First-principles data

We ran HSE06 on r2SCAN geometries on a Ga atom (bonded to 4 O at 1.78 to 1.86 Å) in underdense amorphous InGaZnO₄ of density 4.75 g/cm³ (pristine, quenched model 1) (remark: such values missed their lab check; a learned potential made the glass; the sign means little, as η is near 1) and found that its ⁷¹Ga quadrupole coupling C_Q (eQV_zz/h) is -14.0 MHz.

We ran r2SCAN+rVV10 on the etch step *Hf + *OH + HBr(g) → *Hf-Br + H2O(g) (HBr turning OH into H2O; once the site has reacted with 1 HBr) on bare (1̄11) surface of monoclinic HfO₂ (1.31 nm² surface cell) (remark: not checked against measurements) and found that its energy barrier from the adsorbed state is 0.12 eV, its transition-state energy vs. reactants at infinite separation is -0.39 eV and its E_TS − E_products(ads) is 0.53 eV.

We ran RPBE-D3//r2SCAN+rVV10 on HfBr₄ adsorbed on an amorphous SiO₂ surface with 2.1 –OTMS and 2.1 OH per nm² (associative (non-dissociative) adsorption at 0.69 nm⁻²) (remark: not checked against measurements; distant slab atoms move, so it may depend on the cell's size; one small patch, and a learned potential made the glass; the surface is metastable, as it has a lower form) and found that its energy of adsorption, negative when adsorption is favorable is -0.99 eV.